{"formula": "CdZn₂Te₃", "sg": "No. 20", "case": "+1.5% biaxial strain in the (100) plane", "xc": "HSE06@PBE", "computed Eg (direct) [eV]": 1.637}
{"formula": "YCuF2Cl2", "sg": "P4mm", "xc": "PBE", "computed Eg (direct) [eV]": 1.829}
{"formula": "WMoO6", "sg": "Imma", "case": "at 6 GPa", "xc": "HSE06@PBE", "computed Eg (direct) [eV]": 1.827}
{"formula": "In₂AlAs₂Sb", "sg": "No. 44", "case": "-3% uniaxial strain along [001]", "xc": "r²SCAN+D4", "computed Eg (direct) [eV]": 0.578}
{"formula": "4H-SiC", "sg": "No. 186", "case": "+2.4% uniaxial strain along [1-100]", "measured": "unstrained SiC (3C, F-43m): smallest direct gap 6.0 eV (298 K)", "xc": "PBE+D3", "computed Eg (direct) [eV]": 3.324}
{"formula": "IrCo₃GeSi₃", "sg": "No. 146", "case": "at 3 GPa", "xc": "HSE06", "computed Eg (direct) [eV]": 0.167}
{"formula": "CsLiNb₂O₆", "sg": "No. 160", "xc": "PBE0@PBE", "computed Eg (direct) [eV]": 5.588}
{"formula": "NaInBr₄", "sg": "No. 156", "xc": "r²SCAN+D4", "computed Eg (direct) [eV]": 0.165}